formula, functional, remark, result
Sn(100) on B2O3(01−11) (trigonal boria structure), r2SCAN+rVV10, -, interlayer distance at the interface 3.00 angstrom
MgO (001) covered by Pb (111), r2SCAN+rVV10, -, interlayer distance at the interface 3.22 angstrom
Li₂SiO₃ (100) covered by Bi (0001), r2SCAN+rVV10, -, interlayer distance at the interface 2.94 angstrom
2D heterostructure MoTe₂/MoO₃, r2SCAN+rVV10, "unreliable, as it has next to no gap", van der Waals gap 3.04 angstrom